DFT results

Ru2Ba5O9I2 in P63/mmc, No. 194, (0001) surface / r2SCAN+rVV10 / surface formation energy 0.15 J/m²
TlIn2(BO3)3 in C2/c / DD-r2SCANH with spin-orbit coupling / bandgap difference (lowest direct − fundamental, DD-r2SCANH) 0.28 eV
Ti4Co7Si4 in P-43m / r2SCAN / magnetic moment 0.34 μ_B/atom
AgTiB in P-3m1, No. 164, (0001) surface, slab: large / BEEF-vdW, on RPBE's structures / CO adsorption energy (BEEF-vdW) -0.28 eV
RuLaSi3 in I4mm, No. 107 / LDA / shear modulus G 69 GPa / modulus of elasticity in tension 175 GPa
V4Ta2O13 in C2/m, No. 12 / r2SCAN / atomic volume 12.5 Å3/atom
K7AsS2 in Cmcm, No. 63, (131) surface / r2SCAN+rVV10 / depth of the valence band maximum below the vacuum level in semilocal DFT 1.88 eV / electron affinity χ from a semilocal functional 0.75 eV
Ni2LaSb2 in P4/nmm, No. 129, neutral vacant nickel site, μ_Ni at the Ni-rich limit / r2SCAN / ΔE_f 0.21 eV
Pd3LaCa4 in I4/mcm, No. 140, (112) surface / r2SCAN / vacuum work function 2.56 eV
Ca4Ga6O14 in Cmc21, No. 36, (310) surface / r2SCAN / surface formation energy 1.22 J/m²
TiLu2O5 in Cmcm, No. 63 / r2SCANh / atomic volume 13.8 Å3/atom
ordered Mg2.8125Cd0.1875N2 in R3, No. 146 / r2SCAN, without spin-orbit coupling, at 300 K / DOS effective mass of electrons m_de 0.21 m_e / DOS effective mass m_d* for holes 9.87 m_e
LuCaSi2 in P21/m, No. 11, (210) surface / r2SCAN / vacuum work function 3.54 eV
Sn4PtIr3 in P63/mmc, No. 194 / r2SCAN / magnetic moment 0.00 μ_B/atom
HfAgCsTe3 in Cmcm, No. 63, (130) surface / r2SCAN+rVV10 / IP 4.66 eV
HfTi2TaNbC4N in Imm2 / r2SCAN / enthalpy of formation -1.09 eV/atom
Hf2Ti9SbO24 in P2 / HSE06 / enthalpy of formation -3.07 eV/atom
aluminum fluoride in Cmcm, No. 63 / r2SCAN (remark: with most of the surface rearranged) / average surface energy of the equilibrium crystal shape 0.81 J/m² / area fraction of the dominant facet family in the Wulff shape 57 % / Wulff shape flatness 1.24 / elongation of the Wulff polyhedron 1.23 / Wulff crystal sphericity 0.86 / energy of formation of a 5 nm nanocrystal -3.776 eV/atom
LiSn2O6H3 in Cm, No. 8, (110) surface / r2SCAN+rVV10 / surface formation energy 1.12 J/m²
ordered K0.5Li0.5TaW8Se3S15 in P-3m1, No. 164 / HSE06 / computed direct gap E_g^dir 1.75 eV
W7KN12 in P-31m, No. 162 / r2SCAN / theoretical density 9.45 g/cm^3 / atomization energy per atom 6.07 eV/atom / electronic DOS g(E_F) 0.462 per eV per atom
Ta4CN3 in R3m, No. 160, (01-18) surface / r2SCAN / surface formation energy 2.45 J/m²
ordered Ga0.5Al1.5O3 in Cm, No. 8 / HSE06 / atomic volume 9.6 Å3/atom
BiMgK in Pnma, No. 62 / r2SCAN / enthalpy of formation -0.57 eV/atom